Computed values

| crystal | symmetry | system | method | result |
|---|---|---|---|---|
| rhombohedral K$_3$CeU$_3$Se$_8$ | R-3m, No. 166 | - | r2SCAN+rVV10 | mean net atomic charge of K from Bader analysis 0.81 e; mean net atomic charge of Ce from Bader analysis 1.78 e; mean net atomic charge of U from Bader analysis 1.90 e; mean net atomic charge of Se from Bader analysis -1.24 e |
| trigonal CsTlRuCl$_6$ | P312, No. 149 | - | r2SCAN+rVV10 shifted to the HSE06 gap | refractive index at 589 nm 0.69 |
| hexagonal TiCoSi | P-62m, No. 189 | - | r²SCAN | T$_N$ 199 K; molecular-field ordering temperature 369 K; magnon bandwidth 494 meV; maximum magnon velocity v$_{max}$ 59 km/s |
| stibnite Sb$_2$S$_3$ | Pnma, No. 62 | Cr-on-Sb substitution (Cr$_{Sb}$), site 4c at 0.35 0.25 0.97 | r2SCAN+rVV10 with HSE06 band edges | (-/0) thermodynamic transition level above the valence band edge 1.36 eV; (-/0) thermodynamic transition level below the conduction band edge 0.46 eV |